[r2SCAN molecular dynamics] bare Pt(111), one impact of a neutral 4 eV Xe atom, incident at 45° from the normal, on a line that passes 1.69 Å from Pt at the top and 0.41 Å from Pt at the top, slab at 0 K (remark: one trajectory, not a mean): E_kin of the remaining atoms at the final time step (503 fs) = 0.43 eV, ΔE_pot(t_end = 503 fs) = 0.49 eV, final energy loss to the surrounding solid through damping after 503 fs = 0.33 eV
[r2SCAN molecular dynamics] bare W(100), one impact of a neutral 15 eV He atom, incident along the normal, on a line that passes 0.90 Å from W at the top and 1.31 Å from W 1.5 Å below the top, slab at 0 K (remark: one trajectory, not a mean): E_kin of the remaining atoms at the final time step (106 fs) = 0.28 eV, ΔE_pot(t_end = 106 fs) = 0.56 eV, final energy loss to the surrounding solid through damping after 106 fs = 0.04 eV
[r2SCAN molecular dynamics] Si(100)-(2×1), with one Cl on each dimer atom, one impact of a neutral 35 eV Ar atom, incident along the normal, aimed at a point 0.1 Å from the highest atom, which is Cl, on a line that passes 0.10 Å from Cl 1.9 Å above the top and 0.67 Å from Si at the top, slab at 0 K (remark: one trajectory, not a mean): E_kin of the remaining atoms at the final time step (534 fs) = 7.69 eV, ΔE_pot(t_end = 534 fs) = 15.49 eV, final energy loss to the surrounding solid through damping after 534 fs = 11.10 eV
[r2SCAN molecular dynamics] graphite(0001), one impact of a neutral 48 eV Ar atom, incident along the normal, aimed at a point 0.1 Å from the middle of the widest gap between the top atoms, on a line that passes 1.32 Å from C at the top and 1.36 Å from C at the top, slab at 0 K (remark: one trajectory, not a mean): E_kin of the remaining atoms at the final time step (261 fs) = 17.48 eV, ΔE_pot(t_end = 261 fs) = 9.46 eV, final energy loss to the surrounding solid through damping after 261 fs = 13.68 eV